First-principles data

Task: estimate the SevenNet-l3i5 (machine-learned potential) result for Se at the N position in tetragonal Hf$_5$BN$_4$ [I4/m, #87] (1 in every 12 substituted).
Answer: energy of substitution 3.08 eV

Q: What does DFT-HSE06 give for the orthorhombic CaNi$_2$O$_5$(100) surface [Pmmn, #59] (film 7.2 angstroms in thickness) (remark: doubtful: it includes the strain energy of another functional's geometry)?
A: The surface energy per unit area is 0.74 J/m².